Calculated properties

gaseous MoCl(CO), name: carbonylchloromolybdenum by ωB97X-D3(BJ) -> zero-point energy 0.231 eV, lowest harmonic vibrational frequency 63 cm-1, highest ν_harm 2138 cm-1
a regular Si-O bond near the interface of SiO2 on the polar faces of GaN, 1.3 Å into the amorphous SiO2 from interface 1, the Ga face, (0001), of GaN against SiO2, total charge 0, reaction: among the atoms of Si-O + H2, a step that breaks Ga-O and H-H and forms Ga-H and O-H by RPBE (remark: one path at one site in one model; a more direct path may be much lower; not checked against measurements) -> transition-state energy relative to the isolated neutral site and gas-phase H2 2.76 eV
two-atom system of uncharged Li and Mn in free space, most stable electronic state found within the spin-unrestricted approach by scalar-relativistic LDA (remark: unlike r2SCAN's) -> difference between the numbers of majority- and minority-spin electrons at 0.45 Å 2, difference between the numbers of majority- and minority-spin electrons at 0.5 Å 2, difference between the numbers of majority- and minority-spin electrons at 0.6 Å 2, difference between the numbers of majority- and minority-spin electrons at 0.7 Å 2, difference between the numbers of majority- and minority-spin electrons at 0.8 Å 2, difference between the numbers of majority- and minority-spin electrons at 0.9 Å 2
amorphous multicomponent oxide with In, Ga and Zn cations in a mole ratio of 2:1:1, In atom (bonded to 5 O; 3.59 Å from the defect) at an O vacancy holding one H (charge +1; as H on metal; the missing O was bonded to 4 In; nearest metals In at 2.0 Å, In at 2.3 Å, In at 2.5 Å, In at 2.7 Å and In at 3.6 Å) by DFT (r2SCAN) (remark: such values missed their lab check, which had only other elements; a learned potential made the glass) -> ¹¹⁵In quadrupole coupling C_Q (eQV_zz/h) 173 MHz, electric-field-gradient (EFG) asymmetry η 0.54
Si(100)-(2×1):H with one H bonded to each Si of every dimer, band of the antisymmetric C-H stretch of CH3 bonded to Al (4 modes per cell) at the reacting site after the step Si-H* + AlMe3 → Si-AlMe2* + CH4, cell area 1.2 nm² by DFT (PBEsol) (remark: not checked against measurements; the product may have lower forms) -> integrated IR absorption intensity per cell, polarised along the surface normal 6.7 km/mol
an isolated pair of neutral Ga and Mo atoms, lowest electronic state found, relative to the separate atoms by scalar-relativistic PBE0 (remark: not checked against measurements) -> pair potential V(r) at r = 0.7 Å 599.9 eV, pair potential V(r) at r = 0.8 Å 356.6 eV, pair potential V(r) at r = 0.9 Å 222.9 eV, pair potential V(r) at r = 1 Å 142.7 eV, pair potential V(r) at r = 1.1 Å 92.29 eV, pair potential V(r) at r = 1.2 Å 60.12 eV
Zn(C2H5)(acac) adsorbate on Mo(110), acac: acetylacetonate by RPBE//rev-vdW-DF2 (remark: the same calculation in rev-vdW-DF2 missed its lab check on binding energies; some starts fell apart, so it may be short-lived) -> adsorption free energy in the harmonic approximation at 200 °C and 10 Pa 0.30 eV, adsorption free energy in the harmonic approximation at 300 °C and 10 Pa 0.62 eV, adsorption free energy in the harmonic approximation at 400 °C and 10 Pa 0.94 eV
gaseous BMe2, name: dimethylboron by PBE0-D3(BJ)//ωB97X-D3(BJ) (remark: not checked against measurements) -> ionisation energy (vertical) 7.35 eV, EA_adiab -0.11 eV, VDE of the anion 0.13 eV
*IrO(CH2CHCHCH2) → *Ir(CH2CHCHCH2) + *O over Ir(211) by rev-vdW-DF2 (remark: this method puts whole depositions too far uphill) -> reaction energy E_rxn, non-interacting separate adsorbates -0.63 eV
gas-phase dissociation RuCpH⁺ → RuCp⁺ + H by ωB97M-V//ωB97X-D3(BJ) (remark: not checked against measurements) -> dissociation energy (T = 0 K) 1.79 eV
monoclinic hafnium dioxide, Hf monovacancy (V_Hf), M_tot = 1 μ_B at q = -1, M_tot = 0 μ_B at q = -2, metastable state at q = -2 by DD-r²SCAN (remark: one charge is never the lowest (negative U); the host also self-traps holes; such values missed their lab check) -> vertical PL energy, valence band hole captured by the defect at q = -2 1.06 eV, vertical photoionisation energy for hole release from charge state -1 4.90 eV
low-density a-InGaZnO4 model with ρ = 5.53 g·cm⁻³, In atom (bonded to 6 O; 3.07 Å from the defect) at interstitial H (charge +1; as a hydroxyl; nearest metals In at 2.6 Å, Zn at 2.7 Å, In at 2.8 Å, Ga at 3.0 Å and In at 3.1 Å) by DFT (r2SCAN) (remark: such values missed their lab check, which had only other elements; a learned potential made the glass) -> ¹¹⁵In quadrupole coupling C_Q (eQV_zz/h) -151 MHz, electric-field-gradient (EFG) asymmetry η 0.17